Calculated properties

Formula	Case	Theory	Remark	Isotropic 73Ge hyperfine parameter at the most spin-polarized atom in charge state -1 [MHz]
O-vacancy defect near the interface between GeO2 and Ge(001)	2.7 Å into the amorphous GeO2 from interface 1, at a site bonded to 2 Ge	HSE06	one site in one model; the carrier is trapped on other atoms nearby; its rebonding leaves an atom further out short of a bond; a charge may be bound only by the small cell; this method missed its lab check	-148.1